BaPt3Cu2 (space group P6/mmm) by DFT-PBEsol → elastic constant C33 247.7 GPa, elastic constant C44 62.84 GPa, Drude plasma energy (mean over directions) 3.546 eV, Drude plasma energy (in the basal plane) 3.554 eV, Drude plasma energy (along c) 3.530 eV, resistivity times mean free path, ρλ (mean over directions) 19.97 10⁻¹⁶ Ω m²
Ta5W (space group Cmmm) by hybrid DFT (HSE06) → density of states within about 0.2 eV of the Fermi level 0.877 states/eV per atom
BTeF (space group P3m1) by HSE06+D3(BJ) → computed band gap 2.67 eV
Mo2IrRh (space group P4/mmm) by AM05 (remark: without LO-TO splitting) → highest zone-center phonon 205 cm⁻¹